{"formula": "Pb2ZrTiO6", "sg": "No. 160", "xc": "LDA", "remark": "doubtful: it includes the strain energy of another functional's geometry", "energy relative to the Amm2 structure [meV/atom]": -6.96}
{"formula": "tetragonal perovskite BaTiO3", "xc": "PW91", "energy relative to the Amm2 structure [meV/atom]": 1.80}
{"formula": "Sr2ZrTiO6", "sg": "No. 99", "xc": "AM05+U", "energy relative to the Amm2 structure [meV/atom]": -0.73}